[PBEsol ΔSCF on r²SCAN+rVV10 geometries] hydroxylated m-HfO₂(001) at a bridging OH coverage of 7.6 nm⁻², surface Hf atom (bonded to 6 O, and to N of the adsorbate; 0.9 Å below the adsorbate-free surface's top heavy atom) beside the adsorbed product of the step O-H* + Hf(NEtMe)4 → O-Hf(NEtMe)3* + HNEtMe, θ = 0.95 nm⁻² (remark: its lab check passed, but had no case like this; its calibration, in a metal, may not carry over; the product may have lower forms; less sure for a transition metal in a compound): Hf 4f7/2 binding energy (referenced to the vacuum level of the adsorbate-free surface, calibrated to one measured line) = 20.97 eV